{"compound": "Si2As11", "space_group": "P2/m", "method": "HSE06", "calculated VBM–CBM gap [eV]": 0.74}
{"compound": "HfMo2", "space_group": "Fd-3m", "experiment": "HfMo2 (phase not stated): density = 11.5 g/cm³ (approximate)", "method": "r²SCAN", "ρ [g/cm^3]": 11.42, "E_compound − E_competing phases [meV/atom]": -112, "density of states at the Fermi energy [per eV per atom]": 0.48}